Simulation summary

kawazulite (Bi2Te2Se), temperature: 600, bands: hse06, carriers: holes, doping: 19 by r2SCAN's bands fitted to HSE06's (with spin-orbit coupling) -> SOC-included HSE06 gap of the input bands 0.27 eV
PdS2 (space group P21/c, No. 14), temperature: 600, bands: hse06, carriers: electrons, doping: 19 by r2SCAN's bands fitted to HSE06's (with spin-orbit coupling) -> SOC-included HSE06 gap of the input bands 1.49 eV
ThZr6Ni7In3PbBi3 (space group R3, No. 146), temperature: 900, bands: hse06, carriers: electrons, doping: 19 by r2SCAN's bands fitted to HSE06's (with spin-orbit coupling) -> SOC-included HSE06 gap of the input bands 0.47 eV
YGeSbTe4 (space group P21/m, No. 11) by r2SCAN's bands fitted to HSE06's (with spin-orbit coupling) -> SOC-included HSE06 gap of the input bands 0.82 eV
Pb4MgSe5 (space group C2/m), temperature: 600, bands: hse06, carriers: holes, doping: 19 by r2SCAN's bands fitted to HSE06's (with spin-orbit coupling) -> SOC-included HSE06 gap of the input bands 0.51 eV
Sn3S4 (space group C2/m, No. 12) by r2SCAN's bands fitted to HSE06's (with spin-orbit coupling) -> SOC-included HSE06 gap of the input bands 0.73 eV
InGeSe (space group R-3m, No. 166) by r2SCAN's bands fitted to HSE06's (with spin-orbit coupling) -> SOC-included HSE06 gap of the input bands 0.72 eV
Hg3ZnS4 (space group I-42m), temperature: 600, bands: hse06, carriers: holes, doping: 19 by r2SCAN's bands fitted to HSE06's (with spin-orbit coupling) -> SOC-included HSE06 gap of the input bands 1.03 eV